Q: What does r2SCAN+SOC give for sodium at the titanium position (Na_Ti) (site 2 of 2) in Ni3Ti-type Pd3Ti (1 out of 12) (remark: doubtful: the average over energy may be far from the value at the Fermi level itself, and can even change the other way)?
A: The DOS near EF (about ±0.4 eV) is 0.309 states/eV per atom.